Simulation summary

(110) face of silicon capped with hydrogen atoms, neutral N atom on Si's site, 1.25 nm² cell | HSE06-D3(BJ)//r2SCAN+rVV10 (remark: r2SCAN+rVV10 missed its lab check) | segregation energy from the sixth atomic layer to the top atomic layer, with that site's H gone to the gas as ½ H2 (negative if favourable): -2.07 eV